When CrSiO3 in Pmma (spins 120° spiral) is calculated with HSE06, the net spin moment is 0.0 μ_B/atom. When barium vanadium oxide (BaVO3) in Pm-3m is calculated with SCAN, the net spin moment is 0.2 μ_B/atom. When trimanganese silicide (Mn3Si) in Pm-3n (spins alternating (111) planes) is calculated with MS-B86bl, the net spin moment is 0.0 μ_B/atom. We ran PBEsol on iron titanium silicide (FeTi2Si2) in P4/mbm (+1% biaxial strain in the (100) plane) and found that its net spin moment is 0.2 μ_B/atom. When vanadium aluminum boride (V2AlB2) in Cmmm is calculated with LDA, the net spin moment is 0.1 μ_B/atom. When the La-Mn-In compound LaMnIn5 in P4/mmm (-0.5% biaxial strain in the (100) plane) is calculated with rMS-RPBEl, the net spin moment is 0.4 μ_B/atom. We ran PBEsol on the Ti-Rh-Co-Ga compound TiRhCoGa in F-43m and found that its net spin moment is 0.2 μ_B/atom. We ran PBEsol on potassium nickel lead oxide (K2NiPbO4) in P2/m (spins alternating (100) planes) and found that its net spin moment is 0.0 μ_B/atom. We ran HISS on FeCoSi in Pnma (+2.4% biaxial strain in the (010) plane) and found that its net spin moment is 1.2 μ_B/atom. When the Fe-Co-Pt compound FeCo4Pt in F-43m (on the lattice of NbCo4Pt) is calculated with LDA, the net spin moment is 1.7 μ_B/atom. When Nd2CN2O2 in P-3m1 is calculated with HSE06, the net spin moment is 0.9 μ_B/atom. When the Er-Rh-In compound ErRhIn5 in P4/mmm is calculated with MS1, the net spin moment is 0.4 μ_B/atom. We ran MN15-L on ordered MoIn0.5Ga0.5O4 in Imm2 (at 7.5 GPa) and found that its net spin moment is 0.2 μ_B/atom. When cesium trichlorovanadate(II) (CsVCl3) in P63/mmc (+1.5% biaxial strain in the (0001) plane) is calculated with AM05+U+SOC (remark: doubtful), the net spin moment is 0.6 μ_B/atom. When AgNiRhCl6 in P-31m (on the lattice of KNiRhCl6) is calculated with HSE06, the net spin moment is 0.2 μ_B/atom. We ran PBEsol+SOC on Ce2GeCl2 in P-3m1 (at 8 GPa) and found that its net spin moment is 0.3 μ_B/atom.